compound  symmetry  lab value  functional  result
tetragonal NaMg₂RhPd₂  P4/mmm  -  DFT (PBEsol)  formation energy -0.35 eV per atom
NbO2(ClO2)  P21  -  r2SCAN+rVV10  static dielectric constant 17.0
hexagonal HgXe₃  P6₃/mmc  -  r2SCAN+D4  volume 75.0 Å³ per atom
tetragonal LiCu₃S  P4/nmm  -  DFT (PBEsol)  spin polarisation of the current, negative for the minority spin 0.0 %; difference between the highest and the lowest plasma frequency 2.84 eV
rhombohedral ordered In₀.₂₅Ga₀.₇₅Se₀.₂₅S₀.₇₅  R3m  -  r2SCAN+rVV10  net magnetic moment 0.00 μB per atom
monoclinic RbGaSn₂O₆  C2/m  -  DD-r2SCANH with spin-orbit coupling  calculated band gap 5.66 eV
rhombohedral CoSCl₆  R3̄  -  r2SCAN meta-GGA  net magnetic moment 0.00 μB per atom
hexagonal LiNd₃SiSe₄S₃  P6₃  -  r2SCAN meta-GGA  electronic permittivity 7.06
vacancy-ordered double perovskite cesium hafnium iodide  -  -  derived from perturbation theory for the dielectric response (r2SCAN)  largest principal refractive index 2.01; largest principal Born charge of Hf 4.66 e
hexagonal Ca₂Au₂SiAs  P6̄m2  -  r2SCAN+rVV10  net magnetic moment 0.00 μB per atom
trigonal Ni₃GaAl₄Si  P3m1  -  r2SCAN, for the best-conducting or the mean polarisation  energy of the lowest plasmon for the best-conducting or the mean polarisation 17.20 eV
2H-silicon carbide  P6₃mc  density 3.2 g/cm³ (2H wurtzite, single crystal, X-ray density, X-ray diffraction); SiC (zincblende, F-43m): cohesive energy 6.15 eV per atom  r2SCAN meta-GGA  density 3.22 g/cm³; cohesive energy 6.44 eV/atom